Compound  Space group  System  Theory  me* [m_e]
C6H4BrNO3  P2_1/c  at 3 GPa  r2SCAN+rVV10  1.40